DFT results

Task: estimate the WC result for VNbC2 (P4/mmm, No. 123) (remark: doubtful: it includes the strain energy of another functional's geometry).
Answer: E − E(R-3m ordering) 39.14 meV/atom

Q: What does LDA give for L10 PdPt?
A: The E − E(R-3m ordering) is 7.090 meV/atom.

Task: estimate the RPBE result for CoFe (Imma, No. 74) (remark: doubtful: it includes the strain energy of another functional's geometry).
Answer: E − E(R-3m ordering) 4.941 meV/atom